DFT results

## trigonal V<sub>2</sub>S<sub>3</sub>Te (No. 156), at the lattice parameters of Mo<sub>2</sub>S<sub>3</sub>Te
optB88-vdW results
net spin moment: 0.23 μB/atom

## tetragonal K<sub>3</sub>NbO<sub>8</sub> (No. 121), under biaxial strain of +2.4% in the (100) plane
DFT-PBEsol results
volume per atom: 15.4 Å³ per atom

## monoclinic CrTiCN (No. 8), under biaxial strain of +0.75% in the (001) plane
DFT-PBEsol results
maximum distance from N to its first-shell neighbors: 2.108 Å
out-of-plane strain ε<sub>⊥</sub> for the (001) orientation: -0.432 %

## tetragonal In<sub>2</sub>GaAlP<sub>4</sub> (No. 82), under biaxial strain of -2% in the (100) plane
DFT-PBEsol results
computed lowest direct band-gap energy E<sub>dir</sub>: 1.403 eV

## hexagonal Ba<sub>2</sub>H<sub>3</sub>NO<sub>6</sub> (No. 189)
HSE06@PBE results
computed energy gap: 4.49 eV

## HfTi3NbN5 (I4mm)
PET-OMat-S (machine-learned potential) results
volume per atom: 10.4 Å³ per atom

## double perovskite Cs2AgSbCl6 (Fm-3m), -3% uniaxial strain along [001], other dimensions held
DFT-PBE results
ΔE vs. the undeformed cell: 3.821 meV per atom
uniaxial stress (+ tensile, − compressive): -1.361 GPa

## Sn<sub>3</sub>S<sub>4</sub>Se<sub>2</sub>, ultrathin sheet
DFT-PBEsol results
hole effective mass m<sub>h</sub>* harmonically averaged over directions: 0.397 mₑ

## tetragonal W<sub>2</sub>PtAl<sub>5</sub> (No. 123)
MACE-MPA-0 (machine-learned potential) results
C44: 69.81 GPa
Poisson's ratio (Hill): 0.406

## orthorhombic CaSeO<sub>4</sub> (No. 63)
DFT-PBEsol results
volume per atom: 13.9 Å³ per atom

## tetragonal HfTa<sub>2</sub>C<sub>3</sub> (No. 139)
DFT (LDA) results
mean density of states in a window of roughly ±0.4 eV centred on E<sub>F</sub>: 0.287 states/eV per atom

## tetragonal ZrO<sub>2</sub> (No. 137), under uniaxial strain of +2% in the [001] direction, other dimensions fixed
rigid-ion Morse (force field) results
remark: doubtful
lowest ω<sub>opt</sub>(Γ) (< 0 if imaginary): 408.2 cm^-1